Calculated properties

CCSD(T)//PBE0-D3(BJ) run on gas-phase reaction BiH2(OH) → BiH + H2O (remark: not checked against measurements; spin-orbit coupling is treated only roughly) finished: heat of reaction at 298 K (ΔH, negative if exothermic) = -12.5 kJ mol⁻¹
rev-vdW-DF2 run on reaction Ru(C2H5)Cp(CO)* → Ru(C2H5)(Cp)* + CO* on Ru(0001) finished: Ru-C separation at the saddle point for the dissociating bond = 2.69 Å, magnitude of the imaginary frequency at the transition state in the rigid-slab approximation = 71 cm⁻¹, net adsorbate charge at the transition state from Bader analysis = -0.22 e, ZPE correction to Ea,fwd = -0.03 eV